- Li2Ni4GeSi (Pmmn), (001) surface: DFT (r2SCAN) adsorption energy of whole CO2 in r2SCAN -0.62 eV
- Fe$_3$Sn$_4$ (2 0 $\bar{1}$) surface (#12): DFT (r2SCAN) adsorption energy of whole CO2 in r2SCAN -0.08 eV
- HgIn4Te3 (P2/c), (10-1) surface: DFT (r2SCAN) adsorption energy of whole CO2 in r2SCAN -0.13 eV